Formula	Symmetry	System	Functional	Remark	Result
IrCo5Al6	Cmmm	(010) surface, 12.1 Å film	HISS	-	DOS within ~0.2 eV of E_F 0.217 states/eV per atom
L10 VPt(110) surface	-	thickness t = 13.2 Å	HSE	-	DOS within ~0.2 eV of E_F 0.705 states/eV per atom
ordered InAs₀.₂₅Sb₀.₇₅(010) surface	C2/m	thickness t = 4.2 Å	r²SCAN	doubtful	DOS within ~0.2 eV of E_F 0.308 states/eV per atom
MoRu₂Co(112̄0) surface	P6̄m2	thickness t = 5.4 Å	GGA-PBEsol	-	DOS within ~0.2 eV of E_F 1.241 states/eV per atom; spin polarization near the Fermi level -10.14 %; maximum local spin moment 1.706 μ_B
V₅Se₄(101) surface	I4/m	thickness t = 9.2 Å	HSE	doubtful: the cells may differ in a second way, such as a distortion that only some of them made, so their differences needn't come from the stated change	DOS within ~0.2 eV of E_F 0.410 states/eV per atom
Ru3GeSi2	P4/mmm	(110) surface, 8.3 Å film	r²SCAN	-	DOS within ~0.2 eV of E_F 0.439 states/eV per atom
CaAu2Zn5	Immm	(100) surface, 9.5 Å film	GGA-PBEsol	-	DOS within ~0.2 eV of E_F 0.444 states/eV per atom
BaIrNiAs₂(100) surface	I4̄m2	thickness t = 6.0 Å	GGA-PBEsol	-	DOS within ~0.2 eV of E_F 0.357 states/eV per atom
CuIn₄(001) surface	P4/nbm	thickness t = 17.3 Å	HSE	-	DOS within ~0.2 eV of E_F 0.396 states/eV per atom
Ca₄Ag₂ZnGa(112̄0) surface	R3̄m	thickness t = 5.1 Å	WC	-	DOS within ~0.2 eV of E_F 0.693 states/eV per atom
BaPtNiAl₅(100) surface	Imm2	thickness t = 8.2 Å	GGA-PBEsol	-	DOS within ~0.2 eV of E_F 0.597 states/eV per atom
ZrAuIn	-	(101̄0) surface slab, slab thickness of about 12 Å, indexed in the ordered cell, Au atoms nearest the surface replaced with Ag	GGA-PBEsol	-	DOS within ~0.2 eV of E_F 0.832 states/eV per atom
TiCo₆Al₅(010) surface	Cmmm	thickness t = 18.1 Å	GGA-PBEsol	-	DOS within ~0.2 eV of E_F 0.577 states/eV per atom
Pt2B	Pnnm	-	GGA-PBEsol	-	DOS within ~0.2 eV of E_F 0.242 states/eV per atom; VRH shear modulus G 61.82 GPa; Young's modulus E in the Hill approximation 171.5 GPa; polycrystalline Poisson's ratio ν (Hill average) 0.387; longitudinal sound speed in the polycrystalline material 4.416 km s⁻¹; polycrystalline transverse sound velocity 1.893 km s⁻¹
CoTi2Ge2	P4/mbm	(100) surface, 9.1 Å film	r2SCAN+rVV10	-	DOS within ~0.2 eV of E_F 0.508 states/eV per atom
Ni₃Ag₃Sn₂(112̄0) surface	R3̄m	thickness t = 8.7 Å	r²SCAN	-	DOS within ~0.2 eV of E_F 0.477 states/eV per atom
ScTiIrNi(110) surface	F4̄3m	thickness t = 8.8 Å	rMS-RPBEl	-	DOS within ~0.2 eV of E_F 0.757 states/eV per atom
LaZn₃Si(100) surface	I4mm	thickness t = 8.3 Å	r2SCAN+SOC	-	DOS within ~0.2 eV of E_F 0.589 states/eV per atom
Sc₃RuPt₂(101̄0) surface	P3̄m1	thickness t = 11.8 Å	GGA-PBEsol	doubtful	DOS within ~0.2 eV of E_F 0.509 states/eV per atom
Ti₂Cu₃Al	Cmmm	-	TASK	-	DOS within ~0.2 eV of E_F 0.537 states/eV per atom; spin polarization near the Fermi level 20.83 %; maximum local spin moment 0.816 μ_B
UCuGa(112̄0) surface	P6₃/mmc	thickness t = 6.9 Å	r²SCAN	-	DOS within ~0.2 eV of E_F 0.960 states/eV per atom; spin polarization near the Fermi level 32.46 %; maximum local spin moment 2.574 μ_B
YRh4Ga2Al	R-3m	(10-10) surface, 6.2 Å film	GGA-PBEsol	-	DOS within ~0.2 eV of E_F 0.434 states/eV per atom
Sc3Pt2Sn3	P-62m	(10-10) surface, 19.3 Å film	r2SCAN+SOC	-	DOS within ~0.2 eV of E_F 0.454 states/eV per atom
FeCo₂Ni₂(101̄1) surface	R3̄m	thickness t = 8.5 Å	r²SCAN	-	DOS within ~0.2 eV of E_F 0.951 states/eV per atom; spin polarization near the Fermi level -69.76 %; maximum local spin moment 3.092 μ_B
Fe4Al3	-	(001) film, about 10 Å thick ({100} on the underlying cubic axes), with In for the outermost Al	WC	-	DOS within ~0.2 eV of E_F 0.730 states/eV per atom; spin polarization near the Fermi level -27.13 %; maximum local spin moment 2.282 μ_B
Ti4CO5	C2/m	-	HSE	-	DOS within ~0.2 eV of E_F 0.209 states/eV per atom
IrNi3CuAl5	P4mm	-	r2SCAN+rVV10	-	DOS within ~0.2 eV of E_F 0.320 states/eV per atom
Nb₄V₂Mo₃(112̄0) surface	P3̄m1	thickness t = 6.7 Å	GGA-PBEsol	doubtful	DOS within ~0.2 eV of E_F 1.293 states/eV per atom
Ca5ZnIn4	P4/mmm	-	LDA	-	DOS within ~0.2 eV of E_F 0.487 states/eV per atom
MgSc3In	Cmcm	(001) surface, 4.6 Å film	r²SCAN	-	DOS within ~0.2 eV of E_F 1.293 states/eV per atom
Ni₅AlSe₂	I4/mmm	-	vdW-DF3-opt1	-	DOS within ~0.2 eV of E_F 0.538 states/eV per atom
Hf₂ZrCN₂(001) surface	Immm	thickness t = 9.7 Å	optB88-vdW	-	DOS within ~0.2 eV of E_F 0.482 states/eV per atom